## rhombohedral AgBPd2 in R3m
r2SCAN results
volume: 14.1 Å3/atom

## triclinic As3GePSiZn2 in P1
PBEsol results
remark: doubtful
average high-frequency dielectric constant: 13.76
long-wavelength refractive index n∞ averaged over polarisation directions: 3.709